film of HoS(100) (Fm$\bar{3}$m) on W(110) (Im$\bar{3}$m) by r2SCAN+rVV10 -> ideal work of separation (W$_{sep}$) 2.13 J m-2, closest atomic contact across the interface 2.85 Å, work function of HoS minus that of W -2.51 eV
Fd-3m Ge(110) on Pa-3 MgTe2(110) by r2SCAN+rVV10 -> ideal work of separation (W$_{sep}$) 1.20 J m-2, closest atomic contact across the interface 2.63 Å, interface dipole Δ 0.515 eV
film of Y$_3$Ge$_5$(001) (Fdd2) on CoSi$_2$(110) (Fm$\bar{3}$m) by r2SCAN+rVV10 -> ideal work of separation (W$_{sep}$) 2.27 J m-2, closest atomic contact across the interface 2.36 Å, work function of Y$_3$Ge$_5$ minus that of CoSi$_2$ -0.615 eV
C2/c Bi2Se3O10(100) on Pnma MoO3(100) by r2SCAN+rVV10 -> ideal work of separation (W$_{sep}$) 0.279 J m-2, closest atomic contact across the interface 2.79 Å, interface dipole Δ 0.0177 eV
CuAu(101)/TaN(10$\bar{1}$1) (ε-TaN structure) interface by r2SCAN+rVV10 -> separation work 2.71 J m-2, effective work of adhesion min(W$_{sep}$, 2γ_metal) 2.71 J m-2, interface distance d$_{int}$ 1.65 Å
film of CdTe(110) (F$\bar{4}$3m) on CdS(110) (F$\bar{4}$3m) by r2SCAN+rVV10 -> ideal work of separation (W$_{sep}$) 0.295 J m-2, closest atomic contact across the interface 2.56 Å, interface dipole Δ -0.342 eV
NiAl(110)/MoC(10$\bar{1}$0) (tungsten carbide type) interface by r2SCAN+rVV10 -> separation work 3.98 J m-2, effective work of adhesion min(W$_{sep}$, 2γ_metal) 3.98 J m-2, equilibrium wetting angle θ$_{eq}$ 6.70 degrees, interface distance d$_{int}$ 1.58 Å
Im-3m Nb(110) on P-4m2 Ga2AsP(100) [zincblende (110)] by r2SCAN+rVV10 (remark: this method failed a lab check: work of separation) -> ideal work of separation (W$_{sep}$) 2.72 J m-2
film of Pd$_2$Si(11$\bar{2}$1) (P$\bar{6}$2m) on BaSb$_2$O$_6$(11$\bar{2}$0) (P$\bar{3}$1m) by r2SCAN+rVV10 (remark: this method failed a lab check: work of separation) -> ideal work of separation (W$_{sep}$) 1.72 J m-2
film of TiB$_2$(10$\bar{1}$2) (P6/mmm) on NaTlO$_2$(10$\bar{1}$4) (R$\bar{3}$m) by r2SCAN+rVV10 (remark: this method failed a lab check: work of separation) -> ideal work of separation (W$_{sep}$) 3.04 J m-2
TiN(001)/Ta$_2$C(0001) (anti-CdI2 type) interface by r2SCAN+rVV10 -> separation work 2.98 J m-2, effective work of adhesion min(W$_{sep}$, 2γ_metal) 2.98 J m-2, equilibrium wetting angle θ$_{eq}$ 47.7 degrees, interface distance d$_{int}$ 2.21 Å
P-31m SrSb2O6(10-11) on P42/mnm TiO2(101), fit 2 by r2SCAN+rVV10 -> ideal work of separation (W$_{sep}$) 1.25 J m-2, closest atomic contact across the interface 1.88 Å, interface dipole Δ -0.0578 eV
film of Au(100) (Fm$\bar{3}$m) on NdScO$_3$(101) (Pnma), lattice match 3 by r2SCAN+rVV10 (remark: this method failed a lab check: work of separation) -> ideal work of separation (W$_{sep}$) 1.28 J m-2
R-3m Sb2Te3(0001) on P21 HfZrO4(001) [ferroelectric hafnia (100)] by r2SCAN+rVV10 -> ideal work of separation (W$_{sep}$) 0.342 J m-2, closest atomic contact across the interface 3.21 Å, interface dipole Δ -0.389 eV
film of TmIn$_3$(100) (Pm$\bar{3}$m) on SrTe(100) (Fm$\bar{3}$m) by r2SCAN+rVV10 (remark: this method failed a lab check: work of separation) -> ideal work of separation (W$_{sep}$) 1.11 J m-2
film of Mg(0001) (P6$_3$/mmc) on Lu$_2$Si$_2$O$_7$(110) (C2/m) by r2SCAN+rVV10 (remark: this method failed a lab check: work of separation) -> ideal work of separation (W$_{sep}$) 0.722 J m-2
R-3m KNdS2(0001) on R-3m Sb2Te2Se(0001) by r2SCAN+rVV10 -> ideal work of separation (W$_{sep}$) 0.230 J m-2, closest atomic contact across the interface 3.70 Å, interface dipole Δ -1.55 eV
film of Li$_2$Te(111) (Fm$\bar{3}$m) on Al$_2$O$_3$(01$\bar{1}$2) (R$\bar{3}$c), lattice match 2 by r2SCAN+rVV10 -> ideal work of separation (W$_{sep}$) 0.704 J m-2, closest atomic contact across the interface 1.89 Å, interface dipole Δ -0.205 eV
film of LiC(011) (Immm) on CaS(100) (Fm$\bar{3}$m) by r2SCAN+rVV10 -> ideal work of separation (W$_{sep}$) 0.584 J m-2, closest atomic contact across the interface 2.44 Å, interface dipole Δ -0.209 eV
film of NdPO$_4$(011) (P2$_1$/c) on CuGaS$_2$(101) (I$\bar{4}$2d) by r2SCAN+rVV10 -> ideal work of separation (W$_{sep}$) 0.668 J m-2, closest atomic contact across the interface 1.94 Å, interface dipole Δ -0.731 eV
film of Ag$_2$SO$_4$(011) (Fddd) on SiGe(110) (F$\bar{4}$3m) by r2SCAN+rVV10 -> ideal work of separation (W$_{sep}$) 1.51 J m-2, closest atomic contact across the interface 1.77 Å, interface dipole Δ -1.22 eV
film of TaS$_2$(0001) (P6$_3$/mmc) on CuPN$_2$(100) (I$\bar{4}$2d) by r2SCAN+rVV10 (remark: this method failed a lab check: work of separation) -> ideal work of separation (W$_{sep}$) 0.788 J m-2
film of SrBiO$_3$(10$\bar{1}$) (P2$_1$/c) on InAs(110) (F$\bar{4}$3m) by r2SCAN+rVV10 -> ideal work of separation (W$_{sep}$) 1.60 J m-2, closest atomic contact across the interface 1.79 Å, interface dipole Δ -0.809 eV
film of NbGa$_3$(112) (I4/mmm) on ZrO$_2$(001) (P4$_2$/nmc) by r2SCAN+rVV10 (remark: this method failed a lab check: work of separation) -> ideal work of separation (W$_{sep}$) 1.39 J m-2
film of NbGe$_2$(0001) (P6$_2$22) on Au(111) (Fm$\bar{3}$m) by r2SCAN+rVV10 -> ideal work of separation (W$_{sep}$) 2.50 J m-2, closest atomic contact across the interface 2.56 Å, work function of NbGe$_2$ minus that of Au -0.884 eV
film of Ni$_2$Si(001) (Pnma) on V$_3$B$_2$(110) (P4/mbm) by r2SCAN+rVV10 -> ideal work of separation (W$_{sep}$) 4.99 J m-2, closest atomic contact across the interface 2.32 Å, work function of Ni$_2$Si minus that of V$_3$B$_2$ -0.199 eV
Fdd2 Ag2O3(010) on P63mc ZnO(11-20) by r2SCAN+rVV10 -> ideal work of separation (W$_{sep}$) 1.32 J m-2, closest atomic contact across the interface 1.93 Å, interface dipole Δ 0.308 eV
film of NbSb$_2$(20$\bar{1}$) (C2/m) on InS(010) (Pnnm) by r2SCAN+rVV10 (remark: this method failed a lab check: work of separation) -> ideal work of separation (W$_{sep}$) 1.07 J m-2
film of BeTe(110) (F$\bar{4}$3m) on BN(0001) (P6$_3$/mmc) by r2SCAN+rVV10 -> ideal work of separation (W$_{sep}$) 0.235 J m-2, closest atomic contact across the interface 3.54 Å, interface dipole Δ 0.167 eV
film of Cu$_6$Sn$_5$(110) (C2/c) on Al(111) (Fm$\bar{3}$m), lattice match 3 by r2SCAN+rVV10 -> ideal work of separation (W$_{sep}$) 1.67 J m-2, closest atomic contact across the interface 2.39 Å, work function of Cu$_6$Sn$_5$ minus that of Al 0.242 eV
hexagonal NbN(10-10)/Cs2PtCl6(100) interface by r2SCAN+rVV10 (remark: this method failed a lab check: work of separation) -> ideal work of separation (W$_{sep}$) 0.194 J m-2
film of W(110) (Pm$\bar{3}$n) on MgTe$_2$(110) (Pa$\bar{3}$), lattice match 2 by r2SCAN+rVV10 (remark: this method failed a lab check: work of separation) -> ideal work of separation (W$_{sep}$) 2.81 J m-2